Calculated properties

HgZn3STe3 [P3m1], point defect Hg_Zn^× (next to 3 S and 1 Te), 32-atom supercell, referenced to the pure elements by TM (remark: doubtful: it includes the strain energy of another functional's geometry) => defect formation energy 0.4 eV
SrCo2N2 [I4/mcm], point defect B_i^×, 30-atom supercell, referenced to the pure elements by optB88-vdW (remark: doubtful: it includes the strain energy of another functional's geometry) => defect formation energy 0.9 eV
Hf2AlN MAX phase, point defect V_N^×, 32-atom supercell, referenced to the pure elements by PBEsol => defect formation energy 4.7 eV
YHfCo4 [F-43m], point defect Co_Hf^×, 24-atom supercell, referenced to the pure elements by MS-PBEl (remark: doubtful: it includes the strain energy of another functional's geometry) => defect formation energy 1.0 eV
CoTeBr [C2/m], point defect Co_Te^×, 36-atom supercell, referenced to the pure elements by r2SCAN+rVV10 (remark: doubtful) => defect formation energy 2.8 eV
In3Al2Sb5 [Cm], point defect V_Sb^× (site 2 of 5), 30-atom supercell, referenced to the pure elements by vdW-DF2 (remark: doubtful: it includes the strain energy of another functional's geometry) => defect formation energy 0.4 eV
HfSnO4 [I-4m2], point defect V_O^× (next to 1 Hf and 2 Sn), 30-atom supercell, referenced to the pure elements by PBEsol => defect formation energy 4.4 eV
Ta4Nb2C3 [P3m1], point defect V_Nb^× (site 2 of 2), 36-atom supercell, referenced to the pure elements by PBEsol => defect formation energy 5.2 eV
SnGe2Si3N8 [Imm2], point defect V_N^× (next to 1 Ge and 3 Si), 28-atom supercell, referenced to the pure elements by PBEsol => defect formation energy 4.0 eV
Ba4Ca3Mg [P4/mmm], point defect H_i^×, 32-atom supercell, referenced to the pure elements by r²SCAN (remark: doubtful: it relaxed to a cell whose proportions differ from the given one's by over 8%) => defect formation energy -0.7 eV
Ge8SiC [Imm2], point defect V_Ge^× (site 7 of 8), 50-atom supercell, referenced to the pure elements by HSE06 (remark: doubtful: it includes the strain energy of another functional's geometry) => defect formation energy 1.9 eV
IrAlO4 [I41md], point defect V_Ir^×, 48-atom supercell, referenced to the pure elements by PBEsol => defect formation energy 7.8 eV
Ru7CoAl8 [Cmmm], point defect Co_Al^× (next to 8 Ru), 32-atom supercell, referenced to the pure elements by PBEsol => defect formation energy 2.0 eV
VSi2 [I4/mmm], point defect H_i^×, V-rich case, periodic cell with 27 atoms by optB88-vdW (remark: doubtful: it includes the strain energy of another functional's geometry) => defect formation energy 0.5 eV
Y8ZnTe4Se3 [R-3m], point defect Te_Y^× (next to 3 Se and 3 Te), 32-atom supercell, referenced to the pure elements by TM (remark: doubtful: it includes the strain energy of another functional's geometry) => defect formation energy 2.1 eV
U2PtC2 [I4/mmm], point defect V_Pt^×, 25-atom supercell, referenced to the pure elements by SevenNet-l3i5 (machine-learned potential) => defect formation energy 1.8 eV
Sn2GeSiO8 [Imm2], point defect V_O^× (site 1 of 4), 36-atom supercell, referenced to the pure elements by r²SCAN => defect formation energy 4.2 eV
La2Rh4Ge3Si [P-4m2], point defect V_Ge^× (4-fold site), 40-atom supercell, referenced to the pure elements by r2SCAN+SOC (remark: doubtful: it includes the strain energy of another functional's geometry) => defect formation energy 1.6 eV
La4InTe3 [I4/mmm], point defect V_Te^× (site 1 of 2), 32-atom supercell, referenced to the pure elements by PET-OMAD-S (machine-learned potential) => defect formation energy 3.4 eV
Zr2PtPdCu2In2 [P-4m2], point defect Zr_Pd^×, 32-atom supercell, referenced to the pure elements by HSE06 (remark: doubtful: it includes the strain energy of another functional's geometry) => defect formation energy 3.7 eV
MgZr3Pd12 [P4/mmm], point defect V_Pd^× (site 2 of 5), 32-atom supercell, referenced to the pure elements by MACE-MPA-0 (machine-learned potential) => defect formation energy 2.4 eV
CaPdRhGe2 [I-4m2], neutral Ca interstitial, 25-atom cell, from the pure elements by mBEEF (remark: doubtful: it includes the strain energy of another functional's geometry) => defect formation energy 4.5 eV
Cu2Ti3CrS8 [R-3m], point defect Cu_Ti^×, 28-atom supercell, referenced to the pure elements by PBEsol (remark: not the ground state) => defect formation energy 3.9 eV
Y2Pd4ZnSi3 [P-4m2], point defect V_Pd^× (site 1 of 3), 30-atom supercell, referenced to the pure elements by HSE06 (remark: doubtful: it includes the strain energy of another functional's geometry) => defect formation energy 2.4 eV
Mg6CrNiO8 [P4/mmm], point defect V_O^× (next to 2 Cr and 4 Mg), 32-atom supercell, referenced to the pure elements by PBEsol => defect formation energy 5.7 eV
Ti4CoCu3 [I4mm], neutral Ti vacancy (site 2 of 3), 32-atom cell, from the pure elements by r2SCAN+rVV10 => defect formation energy 2.6 eV
TaNb2MoS8 [Pmm2], point defect V_S^× (site 1 of 4), 24-atom supercell, referenced to the pure elements by PET-MAD-S 1.6 (machine-learned potential) (remark: doubtful: it includes the strain energy of another functional's geometry) => defect formation energy 3.3 eV
Y2GaSi2 [P4/mbm], point defect V_Ga^×, 30-atom supercell, referenced to the pure elements by PBEsol => defect formation energy 1.4 eV
TiAu9 [C2/m], point defect V_Au^× (site 2 of 5), Au-rich case, periodic cell with 30 atoms by r²SCAN => defect formation energy 0.5 eV
ZrTiW2Si8 [C222], point defect Ti_Si^× (next to 5 Si, 1 Ti, 3 W and 1 Zr), 24-atom supercell, referenced to the pure elements by r²SCAN => defect formation energy 0.5 eV
V2CuAl [P4/mmm], point defect Al_V^×, 32-atom supercell, referenced to the pure elements by r2SCAN+D3(BJ)-ATM => defect formation energy -0.1 eV
KNa2Cu3P2 [R-3m], point defect V_P^×, 32-atom supercell, referenced to the pure elements by TM (remark: doubtful: it includes the strain energy of another functional's geometry) => defect formation energy 3.1 eV